Calculated properties

Crystal	System	Method	Remark	Result
Si(100)-(2×1), with one OH and one H on each dimer, and every OH on the same side of the row	Si atom (in SiH3; bonded to 3 H, and to Si of the surface) of reacted Si2H6 (split into SiH3 (on Si) and H4OSi (with OH from the slab, with no bond to the surface)), coverage 0.85 per nm²	HSE06 ΔSCF on r2SCAN+rVV10 geometries	its lab check passed, but had no case like this; other products may be lower	EB(Si 2p3/2) (adsorbate-free surface E_vac = 0, calibrated to one experimental line) 104.65 eV; XPS chemical shift of Si 2p3/2 from the substrate component 0.97 eV
(101)-oriented α-cristobalite SiO2 with a single-silanol surface concentration of 4.9 × 10¹⁴ cm⁻²	Si atom (in C4H12NSi; bonded to N and 2 C, and to O of the surface) of the adsorbed product of the step O-H* + SiMe2(NMe2)2 → O-SiMe2(NMe2)* + HNMe2, θ = 0.61 nm⁻²	r2SCAN ΔSCF on r2SCAN+rVV10 geometries	its lab check passed, but had no case like this; the product may have lower forms	EB(Si 2p3/2) (adsorbate-free surface E_vac = 0, calibrated to one experimental line) 107.03 eV; XPS chemical shift of Si 2p3/2 from the substrate component -1.61 eV; initial-state Si 2p3/2 chemical shift referenced to the substrate signal -1.32 eV; final-state contribution to the Si 2p3/2 core-level shift relative to the substrate peak -0.29 eV
β-Si3N4(0001) surface with 6.0 NH2 and 6.0 NH groups per nm²	Si atom (in C3H7Cl2Si; bonded to C and 2 Cl, and to N of the surface) of the adsorbed product of the step N-H* + Si(nPr)Cl3 → N-Si(nPr)Cl2* + HCl, θ = 0.67 nm⁻²	HSE06 ΔSCF on r2SCAN+rVV10 geometries	its lab check passed, but had no case like this; the product may have lower forms	EB(Si 2p3/2) (adsorbate-free surface E_vac = 0, calibrated to one experimental line) 106.40 eV; XPS chemical shift of Si 2p3/2 from the substrate component 1.72 eV
clean (010)-oriented NiSi surface (Pnma convention, b shorter than a and c)	surface Si atom (bonded to 4 Ni and Si, and to Si of the adsorbate; 0.1 Å above the adsorbate-free surface's top heavy atom) beside reacted SiF4 (split into F3Si (on Si) and F (on Si)), θ = 0.89 nm⁻²	PBEsol ΔSCF on r2SCAN+rVV10 geometries	its lab check passed, but had no case like this; the thin slab distorts; the surface is metastable, as it has a lower form; other products may be lower	Si 2p3/2 core-level binding energy (CLBE, Fermi-level reference, aligned to one measured peak) 99.28 eV; XPS chemical shift of Si 2p3/2 from the substrate component -0.48 eV
bare CoSi2(111), ending in a Si-Co-Si trilayer	surface Si atom (bonded to 3 Co and 2 Si, and to O of the adsorbate; level with the adsorbate-free surface's top heavy atom) beside reacted CF3COOH (split into OH (on Co and Si) and C2F3O (on Co and Si)), coverage 0.91 per nm²	PBEsol ΔSCF on r2SCAN+rVV10 geometries	its lab check passed, but had no case like this; other products may be lower	Si 2p3/2 core-level binding energy (CLBE, Fermi-level reference, aligned to one measured peak) 99.93 eV; XPS chemical shift of Si 2p3/2 from the substrate component 0.36 eV